DFT results

Q: What does optB88-vdW give for GaInO₃ [R3c, rhombohedral]?
A: The CBM effective mass is 0.17 mₑ.

Q: What does SCAN give for ordered RuGe₀.₇₅Si₀.₂₅ [R3, rhombohedral] (remark: doubtful: the gap is so narrow that the bands may be inverted)?
A: The CBM effective mass is 1.33 mₑ.

Q: What does DFT (r2SCAN) give for ordered Cd₀.₅Zn₀.₅Sc₂O₄ [F-43m, cubic]?
A: The CBM effective mass is 0.41 mₑ.

Task: estimate the DFT (PBEsol) result for AgORb [I4/mmm, tetragonal] (on the lattice of CsAgO).
Answer: CBM effective mass 0.54 mₑ

Measurements on unstrained CdS (hexagonal, P63mc) find an electron mass of 0.21 m_e.
Q: What does DFT (LDA) give for wurtzite CdS [P63mc] (-1.2% biaxial strain in the (11-20) plane)?
A: The CBM effective mass is 0.11 mₑ.

Q: What does DFT (PBE) give for ordered Ta₁.₅Nb₀.₅O₅ [Pm, monoclinic]?
A: The CBM effective mass is 0.60 mₑ.

Task: estimate the DFT (PBEsol) result for 2H delafossite CuInO₂.
Answer: CBM effective mass 0.49 mₑ

Task: estimate the DFT (PBE) result for AsAu₃S₃ [R3m, rhombohedral].
Answer: CBM effective mass 0.24 mₑ